Simulation summary

According to rev-vdW-DF2, the reaction SiH2Cl* → SiH2* + Cl* on Si-terminated NiSi2(111) (remark: not checked against measurements) has an energy change of the surface reaction, each species adsorbed on its own of -0.10 eV. At the HSE06 (partly with r2SCAN force constants) + T-matrix level, a vanadium-on-carbon substitution in 3C-SiC (#216) (+3 charge state, V relaxes to an interstitial-like position next to the vacated site) (remark: not checked against measurements; the defect's scattering is probably a little low; a weak resonance can come from the cell's size) shows a resonant frequency of phonon–defect scattering of 4.3 THz.